Simulation summary

[HSE06] H-decorated V_O near the interface between the (100) face of orthorhombic Hf0.5Zr0.5O2 and amorphous SiO2, in o-Hf0.5Zr0.5O2, 1.8 Å away from interface 2 (remark: one site in one model; this method missed its lab check): isotropic 91Zr hyperfine splitting constant of the atom bearing the most spin density, in the 0 charge state = 90.1 MHz
[HSE06] O vacancy with 2 N in place of 2 O beside it near the interface of orthorhombic Hf0.5Zr0.5O2(100) on amorphous Al2O3, 0.0 Å from interface 1 on the amorphous Al2O3 side (remark: one site in one model; this method missed its lab check): isotropic 91Zr hyperfine splitting constant of the atom bearing the most spin density, in the -1 charge state = -104.9 MHz
[HSE06] missing O atom near the interface of amorphous ZrO2 with amorphous Al2O3, 0.6 Å from interface 1 in a-ZrO2, coordinated by 3 Zr (remark: one site in one model; this method missed its lab check): isotropic 91Zr hyperfine splitting constant of the atom bearing the most spin density, in the +1 charge state = -183.7 MHz